{"compound": "Al4PAsSb2", "space_group": "Cm", "method": "DFT-LDA", "E_form [eV/atom]": -0.32}
{"compound": "SnPb2Mg2S5", "space_group": "R3m", "system": "external pressure of 2 GPa", "method": "PET-MAD-S 1.6 (machine-learned potential)", "lowest optical phonon frequency at Γ (imaginary shown as negative) [cm⁻¹]": 38.46}
{"compound": "Ir7PdSi4", "space_group": "I-42m", "method": "HSE", "second-order elastic constant C33 [GPa]": 521.3, "second-order elastic constant C44 [GPa]": 35.52, "VRH Poisson's ratio": 0.378, "longitudinal wave velocity of the polycrystalline aggregate [km s⁻¹]": 4.960, "polycrystalline shear wave velocity [km s⁻¹]": 2.199, "Debye temperature from elastic constants [K]": 302.2}
{"compound": "AgSn4", "space_group": "Ccce", "method": "r²SCAN", "density [g/cm³]": 7.516, "mean NN distance [Å]": 2.909, "cell length a [Å]": 6.467, "cell length b [Å]": 12.28, "cell length c [Å]": 6.484, "average distance from the Ag site to its 8 nearest neighbors [Å]": 2.910}